First-principles data

Q: What does r2SCAN+DMFT at 600 K with a fixed double counting give for Ti3Mn2H2 (space group I4/mmm) (double counting: fixed, bands: r2scan, kelvin: 600)?
A: The relative DMFT spectral weight of the magnetic ions at the poorer gap edge (taken as 0 for no gap or a gap set by a wide band) is 0.00 %.

Task: estimate the PBEsol+DMFT at 600 K with J = 1 eV and a fixed double counting result for Mn1 Si4 Ti1 (space group F222, no. 22) (j: 1.0, double counting: fixed, bands: pbesol, kelvin: 600).
Answer: relative DMFT spectral weight of the magnetic ions at the poorer gap edge (taken as 0 for no gap or a gap set by a wide band) 0.00 %